Computed values

Calculations on an In atom (bonded to 6 O; 2.39 Å from the defect) at interstitial H (charge -1; as a hydroxyl; nearest metals In at 2.4 Å, Zn at 2.4 Å, In at 2.5 Å, Ga at 2.6 Å and In at 3.1 Å) in a-InGaZnO (In:Ga:Zn = 3:2:1) with LAK on r2SCAN geometries (remark: such values missed their lab check, which had only other elements; a learned potential made the glass; metals trap two of the electrons, and in HSE06 such forms are almost never as stable as charge +1) yield a quadrupole coupling C_Q of ¹¹⁵In of -219 MHz.

Calculations on gaseous InMe2(AsH3) (name: (arsine)dimethylindium) with binary-encounter-Bethe (BEB) theory on G0W0 levels//ωB97X-D3(BJ) (remark: not checked against measurements) yield an electron energy at the peak of the ionization cross section of 64 eV.

Calculations on chlorine at the Σ5 (210)[001] symmetric tilt grain boundary in fcc gold (solute swapped for an Au atom 1.4 Å from the plane of the boundary, one per 0.76 nm² of boundary area) with r²SCAN (remark: this method missed its lab check) yield a segregation energy from a substitutional site in bulk Au (negative if bound) of -0.68 eV.

Calculations on one additional C atom incorporated in an amorphous Ti₃₅Si₂₂N₄₃ matrix (in one cell, at the highest saddle of the easiest endless path, with nearby atoms Si 1.79, Si 1.94, Ti 1.94 Å away) with r²SCAN (remark: a learned potential made the glass) yield a Bader charge of C of -2.05 e, a rough partial volume of C of 8.7 Å³ and a largest displacement of a host atom (one of Si) of 0.93 Å.

Calculations on an In atom (bonded to 6 O; 3.89 Å from the defect) at interstitial H (charge -1; as H on metal; nearest metals In at 2.1 Å, In at 2.2 Å, In at 2.4 Å, In at 2.5 Å and In at 3.2 Å) in amorphous In2O3 with r²SCAN (remark: not checked against measurements; a learned potential made the glass; usually not the lowest form at this charge; includes a lasting rearrangement of the glass; without the cell's charged background, about 0.2 eV higher per unit of positive charge; with the core hole its sign may differ) yield an initial-state In 1s binding-energy shift (relative to its element's mean in the defect-free film) of 0.14 eV and an initial-state In 1s binding-energy shift (relative to the same atom without the defect) of -0.01 eV.

With r2SCAN + one-dimensional multiphonon theory with HSE06 coupling, we obtain for the Siᵢ–Sb_Si complex in silicon (magnetic moment 0 μB in charge state +1 and 1 μB in charge state 0, metastable configuration in charge states +1 and 0) (remark: from an extrapolated curve; other routes probably dominate; such values missed their lab check badly, and real capture can be far faster) a direct multiphonon capture cross-section at 300 K (electron capture at charge +1) of 9.9e-14 cm².

With r2SCAN on r2SCAN+rVV10 geometries, we obtain for an N atom (bonded to H and 2 C, and to Hf of the surface) of intact adsorbed HNEt2 on amorphous HfO₂ with 6.7 OH groups/nm² (areal coverage of 0.84 per square nanometer) (remark: one small patch, and a learned potential made the glass) a Bader charge of N (ground state) of -1.18 e, a Bader charge of N (with the core hole, counting its charge) of -1.18 e and an adsorbate's gain of Bader electrons with the core hole (which overstates the charge transfer) of 0.14.

With PBEsol, we obtain for CdS (P63mc) (wurtzite structure, in tension along [10-10], other stresses relaxed) a true tensile stress (at 15% tensile strain) of 8.02 GPa, a true tensile stress (at 17.5% tensile strain) of 9.02 GPa, a true tensile stress (at 20% tensile strain) of 9.60 GPa and a true tensile stress (at 20.6% tensile strain) of 9.63 GPa.

With r2SCAN+rVV10, we obtain for a shorted FeCAP made of (111)-oriented Pca21 ZrO₂ and Ru(0001) electrodes (6 cation planes thick, hcp Ru strained to fit the film, abrupt single-domain model, polarization counted from cubic fluorite, with 1/2 O removed and 1/2 F added for each outermost cation at its top interface, polarized away from the top interface, at the interface that the polarization points toward) (remark: not checked against measurements) a distance from the film's outermost cations to the electrode's first plane of 2.78 Å, a buckling of the electrode's first plane of 0.15 Å, a Bader charge of the nearer half of the electrode of -0.81 e/nm², a mean Bader charge of the film's outermost O of -1.27 e and a greatest height of the film's O beyond its outermost cations of 0.78 Å.

With r²SCAN, we obtain for a defect pair of interstitial H and vanadium on the Si site in 4H-silicon carbide (4H polytype, charge -1, nearly C3v symmetry, local vibrational mode: the highest of 3, mainly a stretch of V-H) an isotope shift of the harmonic wavenumber (D in place of the defect's H) of -504.6 cm-1 and a harmonic H/D wavenumber ratio (D in place of the defect's H) of 1.396.

With PBEsol, we obtain for the band of the antisymmetric Mo-O stretch of O bonded to Ir and Mo (one mode per cell) at the reacting site after the step MoO2Cl2 → MoO2Cl* + Cl* on Ir(111) (clean) (in-plane cell area of 1.0 nm²) (remark: such values missed their lab check in r2SCAN+rVV10; the product may have lower forms) a harmonic wavenumber of 771 cm-1.

Calculations on a Zn atom (bonded to 4 O; 3.74 Å from the defect) at interstitial H (charge -1; as H on metal; nearest metals Zn at 1.7 Å, Ga at 1.8 Å, In at 2.6 Å, Ga at 3.0 Å and Zn at 3.0 Å) in a-InGaZnO (In:Ga:Zn = 2:1:3) with r²SCAN (remark: such values missed their lab check; a learned potential made the glass; usually not the lowest form at this charge) yield a quadrupole coupling C_Q of ⁶⁷Zn of 21.3 MHz and a field-gradient asymmetry η of 0.80.

With PBEsol + non-self-consistent spin-orbit coupling on rescaled r2SCAN geometries, we obtain for an unsupported (100) film with a thickness of 1.22 nm, made of PtAl (P2₁3, no. 198) (10 atomic planes, top and bottom Al/Pt-terminated and truncated 0.92 Å above the next Al/Pt plane, ordered Cl adatoms on the top face at a coverage of 4.2 nm⁻², 300 K, in-plane transport along the better-conducting <100> axis) (remark: not checked against measurements) a ballistic conductance per width (Fermi level shifted by -0.2 eV) of 4.86 G₀/nm, a ballistic conductance per width (Fermi level shifted by -0.1 eV) of 3.47 G₀/nm, a ballistic conductance per width (Fermi level shifted by +0.1 eV) of 4.46 G₀/nm and a ballistic conductance per width (Fermi level shifted by +0.2 eV) of 4.45 G₀/nm.

With r2SCAN+rVV10, we obtain for Au on Hf's site in 1T-HfS2 (P-3m1) (remark: the spin is unsure) a unpaired electrons (charge +1) of 0.0, a unpaired electrons (charge 0) of 1, a unpaired electrons (charge -1) of 0.0 and a local moment on the Au atom (charge 0, in its PAW sphere) of 0.21 μB.

With rev-vdW-DF2, we obtain for Mo(CO)₆(g) + 4 Si₂Cl₆(g) → MoSi₂(s) + 6 SiCl₄(g) + 6 CO(g) (remark: this method missed its lab check, putting depositions too far uphill) an electronic reaction energy of 3.32 eV, a reaction free energy with each gas at 1 bar (200 °C) of -1.46 eV, a reaction free energy with each gas at 1 bar (300 °C) of -2.36 eV and a reaction free energy with each gas at 1 bar (400 °C) of -3.23 eV.

With harmonic transition-state theory on r2SCAN+rVV10//rev-vdW-DF2, we obtain for the reaction Ni(tmeda)Cl2* → Ni(tmeda)Cl* + Cl* on Ni/Si-terminated NiSi(111) precovered with 5.2 Cl per nm² (1.54 nm² cell, tmeda: tetramethylethylenediamine) (remark: the same calculation in rev-vdW-DF2 missed its lab check on clean surfaces' barriers; the layer rearranges into a higher form than its reference, and a lower one may exist; the search may have missed a lower arrangement of the layer; any barrier to entering the layer is left out; may be too fast, as any rise to the separated fragments isn't counted; may be bound too weakly, as this method favours another spin) a log10 of the reaction probability per collision from the gas (300 °C, if the layer doesn't block it) of 0.0.

Calculations on the Ti_Zr–Sc_Zr complex in monoclinic zirconia (charge 0, spin 1/2, about C1 symmetry, nucleus: Sc with 7 O at 2.12 to 2.34 Å, part of the defect, 2.19 Å from the atom with the most spin) with PBEsol on HSE06 geometries (remark: transition-metal guests' couplings missed their lab check; a lower, rearranged state exists) yield an isotropic ⁴⁵Sc hyperfine coupling a of -8.87 MHz and an axial ⁴⁵Sc hyperfine coupling b (A∥ = a + 2b) of 0.37 MHz.

With r2SCAN on HSE06 geometries, we obtain for Zr on Y's site next to interstitial H in cubic Y2O3 (Ia-3) (charge -1, spin 1/2, on the Y site with 6 O at a mean 2.28 Å, about C1 symmetry, nucleus: O with 1 Zr at 2.17 Å and 3 Y at 2.25 to 2.32 Å, 2.17 Å from the atom with the most spin) a quadrupole coupling eQVzz/h of ¹⁷O of -0.83 MHz and a net spin on the atom (in its Voronoi cell) of 0.055 electrons.

Calculations on an ordered monolayer of the alcohol C4H10O (R-OH → RO* + H*, R = butyl, H* on a surface anion) on bare AlN(10-10) with rev-vdW-DF2 (remark: this kind of calculation missed its lab check) yield a packing density with the lowest energy per molecule (out of 2.59, 3.24 and 4.32) of 3.24 molecules/nm².

Calculations on an N atom (bonded to 4 Ga at 1.90 to 2.00 Å; 2.3 Å from the defect's centre; 6.2 Å into the GaN from the interface at the N face (000-1) of GaN) at interstitial H (charge -1; 4.9 Å into the GaN from the interface at the N face (000-1) of GaN) in a stack of Al₂SiO₅/GaN(0001) stack with r2SCAN ΔSCF on HSE06 geometries (remark: atoms' shifts narrowly missed their lab check; one small model of the interface) yield a core-level N 1s binding-energy shift (relative to the mean line inside the GaN without the defect) of -0.56 eV.

Calculations on an O atom (bonded to 2 In and 2 Zn; 3.45 Å from the defect) at an O vacancy (charge +2; the missing O was bonded to 2 In and 2 Zn; nearest metals In at 2.2 Å, Zn at 2.5 Å, Zn at 2.5 Å, Zn at 2.9 Å and Zn at 3.2 Å) in a-InGaZnO (In:Ga:Zn = 5:1:6) with LAK on r2SCAN geometries (remark: such values missed their lab check; a learned potential made the glass; includes a lasting rearrangement of the glass) yield a quadrupole coupling C_Q of ¹⁷O of 1.81 MHz.

With HISS, we obtain for the C_Ge–C_Ge complex in germanium (total magnetic moment 0 μB for q = -2 and 1 μB for q = -3, metastable configuration at q = -2) (remark: a lower electronic state was found; the pair isn't bound at some charges; such values missed their lab check) a vertical emission energy if radiative (electron capture at charge -2) of 0.09 eV, a vertical photoionization energy (electron release from charge -3) of 0.45 eV, a vertical emission energy if radiative (hole capture at charge -3) of 0.61 eV and a vertical photoionization energy (hole release from charge -2) of 0.97 eV.

Calculations on a vacancy of W next to interstitial H in 2H-WS2 (P63/mmc) (2H polytype, at the measured lattice, charge -2, Cs symmetry, local vibrational mode: the 3rd highest of 3, a bend or wag of H across its bond to S) with RPBE yield a harmonic wavenumber of 653 cm-1.

With PBE0-D3(BJ)/SMD//B3LYP-D4, we obtain for the oxidation of the Ge–H bond in GeH₃-H by ClO⁻ in water (microsolvated by 3 additional waters, 1 mol/L etchant, concerted oxidation) (remark: this method missed its lab check; the change with temperature is unreliable; B3LYP-D4 and ωB97M-V disagree, so the saddle may be misplaced; only the oxidant's O transfer was searched, and its Cl transfer may be much faster; ωB97M-V's barriers for Ge and SiGe are far above those from measured etch rates) a log10 of the Eyring rate per bond in s⁻¹ (80 °C, 1 mol/L of etchant) of -4.3.

With binary-encounter-Bethe (BEB) theory on G0W0 levels//ωB97X-D3(BJ), we obtain for gaseous AlCl(OH2) (name: aquachloroaluminium) (remark: not checked against measurements) a total electron-impact ionization cross section at 10 eV of 0.522 Å², a total electron-impact ionization cross section at 12 eV of 1.28 Å², a total electron-impact ionization cross section at 15 eV of 2.84 Å², a total electron-impact ionization cross section at 20 eV of 5.13 Å², a total electron-impact ionization cross section at 30 eV of 7.91 Å² and a total electron-impact ionization cross section at 50 eV of 9.73 Å².

Calculations on dissolved Li in Zr (P63/mmc) with optB86b-vdW on r2SCAN geometries (remark: the same calculation in r2SCAN missed its lab check on differences between solutes) yield an equilibrium activation energy of diffusion by vacancies, from its most stable site of 2.65 eV.

Calculations on the Wᵢ defect in α-alumina (total magnetic moment 0 μB for q = +6 and 1 μB for q = +5, metastable configuration at q = +5) with HSE06 (remark: the same atoms are lower as another defect; one charge is never the lowest (negative U); an unsure charge correction; such energies were too low in their lab check) yield a vertical emission energy if radiative (electron capture at charge +6) of 6.71 eV and a vertical photoionization energy (hole release from charge +6) of 1.40 eV.

With HSE06 on r2SCAN geometries, we obtain for an O atom (bonded to 3 Ga; 3.54 Å from the defect) at interstitial H (charge -1; as H on metal; nearest metals Ga at 1.6 Å, Ga at 1.7 Å, Ga at 2.8 Å, Ga at 3.0 Å and Ga at 3.1 Å) in amorphous GaZnO_x (Ga/Zn = 5/1) (remark: such values missed their lab check; a learned potential made the glass; usually not the lowest form at this charge) a quadrupole coupling C_Q of ¹⁷O of 5.82 MHz.

Calculations on the Oᵢ–Hf_Ga complex in beta-gallium oxide (C2/m, no. 12) (charge 0, spin 1/2, on the Ga site with 6 O at a mean 2.00 Å, about C1 symmetry, nucleus: Ga with 6 O at 1.86 to 2.19 Å, 3.34 Å from the atom with the most spin) with r2SCAN on HSE06 geometries (remark: this charge is never the stable one) yield a quadrupole coupling eQVzz/h of ⁶⁹Ga of -24.7 MHz and a net spin on the atom (in its Voronoi cell) of -0.002 electrons.

With HSE06-D3(BJ)//r2SCAN+rVV10, we obtain for the reaction PH3(g) → PH2* + H* (dissociative adsorption; PH2 goes to the Ga atom and H to the As atom) at two bonded surface atoms (bare Ga and bare As) on bare (110) face of GaAs with +1.5% strain parallel to the surface (A = 1.39 nm² per surface cell) (remark: not checked against measurements) an adsorption energy before reaction (negative if bound) of -0.96 eV and a reaction energy (from the separated reactants to the product) of -0.75 eV.

Calculations on diamond (Fd-3m) with Sb on 0.781% of the C sites (1.4×10²¹ cm⁻³) (periodic array of neutral dopants, at the undoped r2SCAN lattice, no spin-orbit coupling) with TASK on r2SCAN geometries (remark: not checked against measurements) yield a Fermi level above the conduction band edge (undoped host with as many electrons in rigid bands) of 0.281 eV and a density of states at the Fermi level (undoped host with as many electrons in rigid bands) of 7.6e+21 per eV per cm³.

Calculations on an O atom (bonded to 3 In and 1 Zn at 1.98 to 2.17 Å) in a-InGaZnO (In:Ga:Zn = 10:1:1) (quenched, defect-free, sample ID 7) with LAK on r2SCAN geometries (remark: such values missed their lab check; a learned potential made the glass) yield a quadrupole coupling C_Q of ¹⁷O of 1.20 MHz.